Simulation summary

LiAcIr2Ga2 (P-3m1, trigonal), 193Ir Mössbauer effect | r2SCAN | Mössbauer quadrupole splitting of iridium 1.35 mm/s | EFG Vzz (Ir) 8.77 ×10²¹ V/m² | EFG asymmetry parameter η at the Ir site 0.00
CdP2 (Pna21, orthorhombic) | HSE06+SOC | ratio of electrical conductivity to relaxation time at 900 K without doping 2.2e-05 ×10¹⁸ per Ω m s